tetragonal AuFe2Pd3 (P4/mmm), (110) surface, thickness t = 7.7 Å / r2SCAN meta-GGA / mean distance to the closest neighbouring atom: 2.603 Å / slab thickness between the outermost nuclei: 6.180 Å / shortest interatomic distance d_min: 2.499 Å
tetragonal Co2Ga2Y (P4/nmm), (100) surface, thickness t = 4.0 Å / GGA-PBEsol / mean distance to the closest neighbouring atom: 2.358 Å / slab thickness between the outermost nuclei: 2.963 Å / shortest interatomic distance d_min: 2.207 Å
CoNi2Zn (R-3m), (11-20) surface, 6.3 Å film / GGA-PBEsol / mean distance to the closest neighbouring atom: 2.382 Å / slab thickness between the outermost nuclei: 5.356 Å / shortest interatomic distance d_min: 2.288 Å
Hf4ZnInC2 (P-6m2), (11-20) surface, 6.5 Å film / r2SCAN meta-GGA / mean distance to the closest neighbouring atom: 2.299 Å / slab thickness between the outermost nuclei: 4.850 Å / shortest interatomic distance d_min: 2.110 Å
monoclinic Co7Pt3 (C2/m), (100) surface, thickness t = 12.8 Å / GGA-PBEsol / mean distance to the closest neighbouring atom: 2.490 Å / slab thickness between the outermost nuclei: 11.41 Å / shortest interatomic distance d_min: 2.446 Å
rhombohedral PS3Zn (R-3), two-dimensional crystal, layer count 4 / HSE06+D3 / mean distance to the closest neighbouring atom: 2.125 Å / vertical height h between the lowest and highest atoms: 23.04 Å / average interlayer spacing: 6.611 Å
monoclinic PtSr2Zn (P21/m), (010) surface, thickness t = 8.8 Å / r2SCAN meta-GGA / mean distance to the closest neighbouring atom: 2.762 Å / slab thickness between the outermost nuclei: 6.815 Å / shortest interatomic distance d_min: 2.458 Å
orthorhombic MgPd6Zn5 (Cmmm), (010) surface, thickness t = 12.3 Å / r2SCAN meta-GGA / mean distance to the closest neighbouring atom: 2.622 Å / slab thickness between the outermost nuclei: 10.37 Å / shortest interatomic distance d_min: 2.590 Å
tetragonal Ir5Mo4V (P4/mmm), (110) surface, thickness t = 3.9 Å / r2SCAN meta-GGA / mean distance to the closest neighbouring atom: 2.506 Å / slab thickness between the outermost nuclei: 2.336 Å / shortest interatomic distance d_min: 2.448 Å
orthorhombic Al4MoTi (Imma), (110) surface, thickness t = 8.2 Å / r2SCAN meta-GGA / mean distance to the closest neighbouring atom: 2.653 Å / slab thickness between the outermost nuclei: 7.137 Å / shortest interatomic distance d_min: 2.505 Å
orthorhombic Mo6Nb5Ti (Immm), (001) surface, thickness t = 6.8 Å / r2SCAN meta-GGA / mean distance to the closest neighbouring atom: 2.739 Å / slab thickness between the outermost nuclei: 4.496 Å / shortest interatomic distance d_min: 2.724 Å
PbGe2Br6 (C2/m), sheet, 3 layers / r²SCAN+rVV10 / mean distance to the closest neighbouring atom: 2.823 Å / vertical height h between the lowest and highest atoms: 16.27 Å / average interlayer spacing: 6.377 Å
AgCu7, (100) slab, thickness ~7 Å, Rh replacing the outermost Ag atoms / GGA-PBEsol / mean distance to the closest neighbouring atom: 2.477 Å / vertical height h between the lowest and highest atoms: 5.631 Å / distance from a substituted site to the nearest host atom in the film: 2.538 Å
orthorhombic O3PdSr2 (Immm), (010) surface, thickness t = 8.0 Å / r2SCAN meta-GGA / mean distance to the closest neighbouring atom: 2.169 Å / slab thickness between the outermost nuclei: 6.329 Å / shortest interatomic distance d_min: 1.974 Å
monoclinic Mo3Se8Ta (Pm), two-dimensional crystal, layer count 2 / r²SCAN+rVV10 / mean distance to the closest neighbouring atom: 2.534 Å / vertical height h between the lowest and highest atoms: 9.784 Å / average interlayer spacing: 6.422 Å
SrAl2Ge2O8 (P-3), (11-20) surface, 8.0 Å film / HSE06 hybrid DFT / mean distance to the closest neighbouring atom: 1.750 Å / slab thickness between the outermost nuclei: 7.346 Å / shortest interatomic distance d_min: 1.664 Å